Computed values

compound & symmetry & case & functional & remark & result & experimental value \\
\hline
trigonal WSSe & P3m1 & neutral vacant S site (site 2 of 4), pure-element reservoirs, 36-atom supercell & DFT (LDA) & doubtful: it includes the strain energy of another functional's geometry & defect formation energy 4.2 eV & - \\
CdSnO3 & C2/m & (001) surface, 7.0 Å film & HSE06@PBE & - & ionization potential 8.8 eV & - \\
3C-silicon carbide & - & (110) facet, H-passivated thin film, t = 9.2 Å & DFT-PBEsol & - & calculated band gap 1.9 eV & bulk SiC (3C, F-43m): band gap = 2.3 eV (indirect) \\
trigonal ordered W$_{0.5}$Mo$_{0.5}$N & P3m1 & - & vdW-DF-C09 & - & density of states within about 0.4 eV of the Fermi level 0.362 states/eV per atom & - \\
monoclinic In$_5$GaTe$_3$Se$_3$ & Cm & free-standing 2D crystal, number of layers: 2 & r²SCAN+D3(BJ) & doubtful & ionization potential 5.5 eV & - \\
monoclinic ordered Sn$_{0.1}$Ge$_{0.2}$Si$_{0.7}$ & Cm & neutral vacant Ge site (next to 4 Si), 30-atom supercell & DFT-PBE & doubtful & net spin moment of the cell 0.163 μB; largest spin moment on one atom 0.020 μB & - \\
rhombohedral Li$_2$ReCl$_6$ & R$\bar{3}$ & free-standing 2D crystal, number of layers: 2 & HSE06@PBE & - & ionization potential 7.4 eV & - \\
Fe3Co & R-3m & Zn substituting for Co, 12.5% Zn & DFT (LDA) & - & lattice constant a 7.809 Å; lattice constant c 2.392 Å; mean distance from the doped site to its 8 nearest neighbours 2.433 Å; change in volume per atom 0.378 % & - \\
monoclinic Al$_4$In$_2$P$_3$As$_3$ & Cm & - & DFT-PBE & - & energy of formation -0.4 eV per atom & - \\
rhombohedral ordered HgS$_{0.2}$Te$_{0.8}$ & R3m & Cl at the Te position (site 3 of 4), 25% Cl doping & DFT-PBE & doubtful & lattice constant c 56.34 Å & - \\
trigonal Cs$_2$PtC$_2$ & P$\bar{3}$m1 & (11$\bar{2}$0) facet, thickness t = 8.4 Å & HSE06@PBE & - & calculated band gap 1.5 eV & - \\
rhombohedral CsO$_3$Cl & R3m & - & PBE0@PBE & - & calculated band gap 7.8 eV & - \\